DFT results

YPd₅Se (P4/mmm, No. 123), -1.5% uniaxial strain parallel to [001] / r²SCAN / reflectance at 589 nm 50.84 % / refractive index at 589 nm 2.784 / extinction coefficient at 589 nm 2.887 / refractive index at 193 nm 1.266 / extinction coefficient at 193 nm 1.727
KBaBi (F4̄3m, No. 216) / HSE06 (remark: doubtful) / hole mass (harmonic mean over directions) 1.036 m_e
Cd₂SnS₃ (P3̄m1, No. 164) / BEEF-vdW / bulk modulus 62 GPa
Ta₃Ru₂CN₄ (P3m1, No. 156) / PET-OMat-S (machine-learned potential) / lowest optical phonon at the zone centre (negative if imaginary) -121.3 cm⁻¹